With RPBE//r2SCAN+rVV10, we obtain for the reaction O-Ta(NMe2)4* + OH → O-Ta(NMe2)3(OH)* + NMe2 (ligand's substitution by a radical; following O-H* + Ta(NMe2)5 → O-Ta(NMe2)4* + HNMe2; the grafted Ta is bonded to one O of the surface) on α-cristobalite SiO2(101) terminated by 4.9 non-geminal single silanol groups per nm² (1.63 nm² cell) (remark: not checked against measurements; a lower path may exist; the saddle may be that of another motion) an apparent barrier referenced to separated reactants of -1.70 eV and a barrier for the back reaction out of an intermediate of 0.63 eV. With HSE06-D3(BJ)//r2SCAN+rVV10, we obtain for the etch step (*Si)SiF3 + Br(g) → *Si• + SiBrF3(g) (Br• breaking the last Si-Si back bond; once the site has reacted with 2 F2) on F-terminated Si(110) with one F per top-layer Si atom (1.25 nm² cell) (remark: this method missed its lab check on barriers; a lower path may exist; semilocal DFT tends to lower or remove radicals' barriers; without the halogen atom's spin-orbit coupling) an energy of the TS referenced to the separated reactants of 0.55 eV. Calculations on the reaction Si-C + H2S → Si-SH + H-C of one molecule with one Si-C bond in amorphous silicon oxycarbide with 9% C and no H (modelled as Si42C10O64) (at one 1.89 Å bond picked as typical, with the attacked Si bonded to 2 O and 2 C, and the leaving C to 4 Si at angles of 82°, 112° and 120° to the bond) with r2SCAN+rVV10 (remark: barely checked against measurements; the glass is a bond-switching model; probably about 0.2 eV too low, to judge by coupled cluster on molecules) yield a TS energy (relative to the isolated molecule and bare glass) of 3.28 eV and an activation energy relative to the molecule's lowest-energy state next to the bond of 3.69 eV. With PBE0-D3(BJ) on r2SCAN+rVV10 geometries, we obtain for the reaction Se-Se + HCl → Se-Cl + H-Se of one molecule with one Se-Se bond in amorphous-phase GeSe2 (at one 2.35 Å bond picked as typical, with the attacked Se bonded to 1 Se and 1 Ge, and the leaving Se to 1 Se and 1 Ge at an angle of 96° to the bond) (remark: barely checked against measurements; a learned potential made the glass; other bonds change too; probably about 0.2 eV too low, to judge by coupled cluster on molecules; the highest of 2 saddles; the attacked bond doesn't fully break) a TS energy (relative to the isolated molecule and bare glass) of 1.44 eV and an activation energy relative to the molecule's lowest-energy state next to the bond of 1.73 eV.